Calculations on Sn4Ge10SiC (space group P1) with HSE06 (remark: doubtful: it includes the strain energy of another functional's geometry) yield a ΔE_mix vs. Cm Sn2Ge5Si and Cm Sn2Ge5C of 10.09 meV/atom.